| crystal | symmetry | system | theory | result |
|---|---|---|---|---|
| La2Rh3Au | R-3m | Ag substituting for Rh, 1 in 12 | hybrid DFT (HSE06) | density of states within about 0.4 eV of the Fermi energy 0.527 states/eV per atom |
| MgScPd6 | P4/mmm | - | HSE12s | density of states within about 0.4 eV of the Fermi energy 0.532 states/eV per atom |
| titanium disilicide | P3_212 | Li_Si, 1-in-18 replacement | DFT-PBEsol | density of states within about 0.4 eV of the Fermi energy 0.506 states/eV per atom |
| Sc5Co2Ag | Fmmm | neutral Ag-on-Co antisite, 32-atom cell | hybrid DFT (HSE06) | density of states within about 0.4 eV of the Fermi energy 0.737 states/eV per atom |
| Hf2WCr3 | R-3m | - | M06-SX | density of states within about 0.4 eV of the Fermi energy 0.361 states/eV per atom |
| Zr3B4 | Immm | neutral H interstitial, 35-atom cell | DFT-PBEsol | density of states within about 0.4 eV of the Fermi energy 0.391 states/eV per atom |
| Co2Pt | I4/mmm | neutral C_i, supercell of 27 atoms | DFT (LDA) | density of states within about 0.4 eV of the Fermi energy 1.128 states/eV per atom; degree of spin polarisation around E_F -37.66 %; total magnetization of the cell 30.13 μ_B; max. atomic spin moment m_s 1.705 μ_B |
| Ba6PdN | R-3 | As_N, 1-in-4 replacement | AM05 | density of states within about 0.4 eV of the Fermi energy 0.859 states/eV per atom |
| Ca2IrRhSi2 | P2_1/m | - | DFT (LDA) | density of states within about 0.4 eV of the Fermi energy 0.499 states/eV per atom |
| B8 aluminum arsenide | - | Se_Al, 1-in-18 replacement | hybrid DFT (HSE06) | density of states within about 0.4 eV of the Fermi energy 0.158 states/eV per atom |
| Hf3ZnGa3 | C2/m | - | DFT (r2SCAN) | density of states within about 0.4 eV of the Fermi energy 0.450 states/eV per atom |
| Sc2CS | R-3m | - | DFT (r2SCAN) | density of states within about 0.4 eV of the Fermi energy 0.051 states/eV per atom |
| Ba2IrO6 | P6_3mc | neutral Va_Ir, supercell of 54 atoms | DFT (r2SCAN) | density of states within about 0.4 eV of the Fermi energy 0.533 states/eV per atom |
| ordered Be2Hf0.5Zr0.5 | C2/m | - | LAK | density of states within about 0.4 eV of the Fermi energy 0.525 states/eV per atom |
| NbNi5 | F-43m | - | DFT (LDA) | density of states within about 0.4 eV of the Fermi energy 0.902 states/eV per atom |
| FeCoNi2Pt4 | I4/mmm | - | DFT-PBEsol | density of states within about 0.4 eV of the Fermi energy 1.148 states/eV per atom; degree of spin polarisation around E_F -50.82 %; G_VRH 112.6 GPa; aggregate Young's modulus Y (VRH) 293.6 GPa; max. Γ phonon freq. (computed cell) 254.0 cm⁻¹; max. atomic spin moment m_s 3.112 μ_B |
| Pd3NiSi4 | Pm | Ge_Si (site 2 of 4), 1-in-16 replacement | DFT-PBEsol | density of states within about 0.4 eV of the Fermi energy 0.292 states/eV per atom |
| RuRh7 | Fm-3m | neutral O_i, supercell of 32 atoms | hybrid DFT (HSE06) | density of states within about 0.4 eV of the Fermi energy 0.891 states/eV per atom |
| Zr4AuSnC2 | P-6m2 | neutral C interstitial, 32-atom cell | hybrid DFT (HSE06) | density of states within about 0.4 eV of the Fermi energy 0.372 states/eV per atom |
| WMoGeSi3 | P4mm | Ga_Si (next to 4 Ge, 1 Mo, 1 Si and 4 W), 1-in-12 replacement | DFT (r2SCAN) | density of states within about 0.4 eV of the Fermi energy 0.202 states/eV per atom |
| TiRhCoIn | I-4m2 | - | vdW-DF2 | density of states within about 0.4 eV of the Fermi energy 0.660 states/eV per atom; max. atomic spin moment m_s 0.966 μ_B |
| Ti4BTe2 | I4/m | neutral Ti-on-Te antisite, 28-atom cell | DFT-PBEsol | density of states within about 0.4 eV of the Fermi energy 0.904 states/eV per atom |
| La3Pd5Si | C2/m | Ag_Pd (12-fold site), 1-in-20 replacement | DFT (r2SCAN) | density of states within about 0.4 eV of the Fermi energy 0.481 states/eV per atom |
| L12 Fe3Ge | - | Ni_Ge, 1-in-8 replacement | DFT-PBEsol | density of states within about 0.4 eV of the Fermi energy 0.798 states/eV per atom; degree of spin polarisation around E_F -36.88 %; max. atomic spin moment m_s 2.256 μ_B |
| AgBF5 | P4/n | O substituting for F (2-fold site), 5% O | hybrid DFT (HSE06) | density of states within about 0.4 eV of the Fermi energy 0.264 states/eV per atom |
| Cr12Ga2Sn | I4/m | - | DFT-PBEsol | density of states within about 0.4 eV of the Fermi energy 0.675 states/eV per atom; G_VRH 120.7 GPa; aggregate Young's modulus Y (VRH) 309.6 GPa; single-crystal elastic constant C11 391.1 GPa; single-crystal elastic constant C12 148.6 GPa; single-crystal elastic constant C13 164.3 GPa |
| Ca3Pt2Ga9 | C2/m | - | DFT-PBEsol | density of states within about 0.4 eV of the Fermi energy 0.324 states/eV per atom |
| WMn2 | Fd-3m | Ti_Mn, 1-in-16 replacement | DFT-PBEsol | density of states within about 0.4 eV of the Fermi energy 1.324 states/eV per atom |
| CsCl-type RuAl | - | bismuth substitutional on aluminum, 1 of 16 replaced | DFT-PBEsol | density of states within about 0.4 eV of the Fermi energy 0.722 states/eV per atom |
| PtSi2 | Pnnm | Ga_Si, 1-in-16 replacement | r2SCAN+SOC | density of states within about 0.4 eV of the Fermi energy 0.322 states/eV per atom |
| Sr2Pt4AlGe3 | P-4m2 | - | r2SCAN+D3(BJ)+SOC | density of states within about 0.4 eV of the Fermi energy 0.500 states/eV per atom |
| NbWS3Se | Pm | neutral Va_W, supercell of 36 atoms | r2SCAN+D3(BJ) | density of states within about 0.4 eV of the Fermi energy 0.477 states/eV per atom |